With r²SCAN, we obtain for Ca2ZrTiO6 [R3] a calculated VBM–CBM gap of 4.36 eV.

With r2SCAN+U, we obtain for orthorhombic BiCoO$_3$ [Pnma] a calculated density of 8.90 g/cm³ and an energy above the lowest-energy combination of other phases of 102 meV per atom.